Calculated properties

Task: estimate the r2SCAN result for the non-polar Pbcn phase of HfO₂ (clamped to the polar phase's (111) plane at +2% biaxial strain, in its own lowest orientation) (remark: not checked against measurements).
Answer: shortest pseudocubic lattice parameter 5.004 Å, intermediate pseudocubic lattice constant 5.195 Å and longest pseudocubic lattice constant 5.561 Å

Task: estimate the r²SCAN+rVV10 result for Si-substituted Pbca Hf₀.₅Zr₀.₅O₂ (antipolar orthorhombic), Si/(all cations) = 6.25% (clamped to the polar phase's (111) plane at +1% biaxial strain, in its own lowest orientation, one quasi-random Hf15Zr15Si2O64 cell) (remark: not checked against measurements).
Answer: shortest pseudocubic lattice parameter 5.040 Å, intermediate pseudocubic lattice constant 5.078 Å and longest pseudocubic lattice constant 5.238 Å

Q: What does LDA give for monoclinic (P21/c) HfO2 with La on 12.5% of the cation sites and F on 6.25% of the anion sites (stress-free, one quasi-random Hf28La4O60F4 cell) (remark: not checked against measurements)?
A: The shortest pseudocubic lattice parameter is 5.161 Å, the intermediate pseudocubic lattice constant is 5.174 Å and the longest pseudocubic lattice constant is 5.311 Å.

Q: What does r2SCAN give for P42/nmc tetragonal ZrO₂, Pb on 3.12% of cation sites, compensating O vacancies on 1.56% of O sites (stress-free, one quasi-random Zr31PbO63 cell) (remark: not checked against measurements)?
A: The shortest pseudocubic lattice parameter is 5.105 Å, the intermediate pseudocubic lattice constant is 5.106 Å and the longest pseudocubic lattice constant is 5.241 Å.

Q: What does r2SCAN give for tetragonal Hf₀.₅Zr₀.₅O₂ in P42/nmc with La at 3.12% and Y at 3.12% of the cation sites and O vacancies at 1.56% of the O sites for charge neutrality (stress-free, one quasi-random Hf15Zr15LaYO63 cell) (remark: not checked against measurements; the tetragonal cell is distorted, and is tetragonal only on average)?
A: The shortest pseudocubic lattice parameter is 5.109 Å, the intermediate pseudocubic lattice constant is 5.117 Å and the longest pseudocubic lattice constant is 5.231 Å.

Q: What does r²SCAN+rVV10 give for non-polar orthorhombic (Pbcn) HfO2 with La on 6.25% of the cation sites and F on 3.12% of the anion sites (stress-free, one quasi-random Hf30La2O62F2 cell) (remark: not checked against measurements)?
A: The shortest pseudocubic lattice parameter is 4.964 Å, the intermediate pseudocubic lattice constant is 5.227 Å and the longest pseudocubic lattice constant is 5.726 Å.

Task: estimate the PBEsol result for tetragonal (P42/nmc) Hf0.75Zr0.25O2 with Sc on 6.25% of the cation sites and compensating vacancies on 1.56% of the O sites (stress-free, one quasi-random Hf23Zr7Sc2O63 cell) (remark: not checked against measurements).
Answer: shortest pseudocubic lattice parameter 5.050 Å, intermediate pseudocubic lattice constant 5.050 Å and longest pseudocubic lattice constant 5.144 Å

Q: What does PBEsol give for tetragonal (P42/nmc) HfO2 with La on 12.5% of the cation sites and compensating vacancies on 3.12% of the O sites (stress-free, one quasi-random Hf28La4O62 cell) (remark: not checked against measurements; the tetragonal cell is distorted, and is tetragonal only on average; nearer to cubic than to tetragonal)?
A: The shortest pseudocubic lattice parameter is 5.128 Å, the intermediate pseudocubic lattice constant is 5.132 Å and the longest pseudocubic lattice constant is 5.183 Å.